According to r2SCAN, CsHgCl3 (I4/mcm) has a mass per unit volume of 4.66 g cm⁻³, an E_hull (compound itself excluded from the hull) of 7 meV atom⁻¹ and an E_coh of 2.44 eV per atom.

At the r2SCAN level, Na3Mg2Cd4P5 (R-3m) shows a mass per unit volume of 3.83 g cm⁻³, an E_hull (compound itself excluded from the hull) of 30 meV atom⁻¹ and an E_coh of 2.47 eV per atom.

At the PBE level, Mg2FeTiO6 (R3) shows a mass per unit volume of 4.07 g cm⁻³, an E_hull (compound itself excluded from the hull) of 36 meV atom⁻¹ and an E_coh of 5.54 eV per atom.

According to r2SCAN, Li8Zr2N5 (Imm2) has a mass per unit volume of 3.12 g cm⁻³, an E_hull (compound itself excluded from the hull) of 148 meV atom⁻¹, an E_coh of 4.04 eV per atom and a DOS(EF) of 0.13 per eV per atom.

At the r2SCAN level, EuGa2H8 (I4/m) shows a mass per unit volume of 2.82 g cm⁻³, an E_hull (compound itself excluded from the hull) of 87 meV atom⁻¹ and an E_coh of 2.57 eV per atom.

According to r2SCAN, KLaTe4 (P4/nbm) has a mass per unit volume of 5.21 g cm⁻³ and an E_hull (compound itself excluded from the hull) of -7 meV atom⁻¹.

According to r2SCAN+rVV10, KAuCl3 (C2/m) has a mass per unit volume of 4.18 g cm⁻³, an E_hull (compound itself excluded from the hull) of 10 meV atom⁻¹ and an E_coh of 2.96 eV per atom.

At the r2SCAN level, BaLu2ZnO5 (I4/mcm) shows a mass per unit volume of 8.95 g cm⁻³ and an E_coh of 6.03 eV per atom.

At the r2SCAN+rVV10 level, MnTl2SnPo4 (I-42m) shows a mass per unit volume of 8.72 g cm⁻³, an E_hull (compound itself excluded from the hull) of -7 meV atom⁻¹ and an E_coh of 2.91 eV per atom.

At the r2SCAN level, quartz-type BPO4 (P3121) shows a mass per unit volume of 3.06 g cm⁻³, an E_hull (compound itself excluded from the hull) of 28 meV atom⁻¹ and an E_coh of 5.91 eV per atom. As measured, BPO4 (P3121) has a density of 3.05 g/cm³ (high-pressure trigonal, quartz form, experimental density).

According to PBE, Li3Mg (Fm-3m) has a mass per unit volume of 0.93 g cm⁻³, an E_hull (compound itself excluded from the hull) of 5 meV atom⁻¹, an E_coh of 1.61 eV per atom and a DOS(EF) of 0.54 per eV per atom.

At the r2SCAN level, YbMgSi (P-62m) shows a mass per unit volume of 5.79 g cm⁻³, an E_hull (compound itself excluded from the hull) of -41 meV atom⁻¹, an E_coh of 3.34 eV per atom and a DOS(EF) of 0.13 per eV per atom.

According to PBE, LaY6Pd3 (P6_3mc) has a mass per unit volume of 5.96 g cm⁻³, an E_hull (compound itself excluded from the hull) of 31 meV atom⁻¹, an E_coh of 4.58 eV per atom and a DOS(EF) of 1.60 per eV per atom.

According to r2SCAN+U, Ba2Co2O5 (C2/c) has a mass per unit volume of 5.51 g cm⁻³.

At the r2SCAN+rVV10 level, Fr2MgSnTe4 (Fddd) shows a mass per unit volume of 5.14 g cm⁻³ and an E_hull (compound itself excluded from the hull) of 26 meV atom⁻¹.

At the r2SCAN level, YOs2Si2 (I4/mmm) shows a mass per unit volume of 10.46 g cm⁻³, an E_hull (compound itself excluded from the hull) of -103 meV atom⁻¹, an E_coh of 6.72 eV per atom and a DOS(EF) of 0.52 per eV per atom.

At the r2SCAN+U level, RbFe2Cl6 (P3m1) shows a mass per unit volume of 2.62 g cm⁻³ and an E_hull (compound itself excluded from the hull) of 37 meV atom⁻¹.

According to HSE06, LiLa2RuO6 (P2_1/c) has a mass per unit volume of 6.48 g cm⁻³ and an E_hull (compound itself excluded from the hull) of -44 meV atom⁻¹.

At the r2SCAN+rVV10 level, AcSn2Br7 (P2_1) shows a mass per unit volume of 5.36 g cm⁻³, an E_hull (compound itself excluded from the hull) of 28 meV atom⁻¹ and an E_coh of 3.54 eV per atom.

According to r2SCAN+rVV10, Ni2MnS3 (P-3m1) has a mass per unit volume of 4.78 g cm⁻³, an E_hull (compound itself excluded from the hull) of 95 meV atom⁻¹, an E_coh of 4.36 eV per atom and a DOS(EF) of 0.49 per eV per atom.

At the r2SCAN level, SrBe2P2 (P-3m1) shows a mass per unit volume of 3.19 g cm⁻³, an E_hull (compound itself excluded from the hull) of 39 meV atom⁻¹ and an E_coh of 4.03 eV per atom.

At the r2SCAN level, MnFeO2(OH)2 (Fdd2) shows a mass per unit volume of 4.44 g cm⁻³ and an E_coh of 4.54 eV per atom.

According to r2SCAN, Na2TiF6 (P321) has a mass per unit volume of 2.80 g cm⁻³, an E_hull (compound itself excluded from the hull) of -52 meV atom⁻¹ and an E_coh of 4.81 eV per atom. In the lab, Na2TiF6 (hexagonal, P-3m1) shows a density of 2.78 g/cm³.

At the r2SCAN level, FePd (P4/nmm) shows a mass per unit volume of 9.82 g cm⁻³, an E_hull (compound itself excluded from the hull) of 4 meV atom⁻¹, an E_coh of 4.50 eV per atom and a DOS(EF) of 0.61 per eV per atom.

At the r2SCAN+U level, Rb2FeF5 (P4/mmm) shows a mass per unit volume of 3.49 g cm⁻³ and an E_hull (compound itself excluded from the hull) of 17 meV atom⁻¹.

According to r2SCAN+U, KNiP3O9 (R3) has a mass per unit volume of 2.70 g cm⁻³.

According to PBE, Zr2O3S (P4/nmm) has a mass per unit volume of 5.80 g cm⁻³, an E_hull (compound itself excluded from the hull) of 50 meV atom⁻¹ and an E_coh of 7.05 eV per atom.

According to r2SCAN+D4, SbAs3S6 (P1) has a mass per unit volume of 3.63 g cm⁻³ and an E_hull (compound itself excluded from the hull) of 11 meV atom⁻¹.

At the r2SCAN+U level, MnV5O6 (C2/m) shows a mass per unit volume of 5.51 g cm⁻³ and an E_hull (compound itself excluded from the hull) of 29 meV atom⁻¹.

At the r2SCAN+U level, FePaO4 (I41md) shows a mass per unit volume of 7.43 g cm⁻³.

According to r2SCAN, NaCoPt2O6 (P6_3/mcm) has a mass per unit volume of 7.11 g cm⁻³, an E_hull (compound itself excluded from the hull) of 2 meV atom⁻¹ and an E_coh of 4.45 eV per atom.

At the r2SCAN+U level, La2Ti4O11 (Cmmm) shows a mass per unit volume of 5.10 g cm⁻³ and an E_hull (compound itself excluded from the hull) of 41 meV atom⁻¹.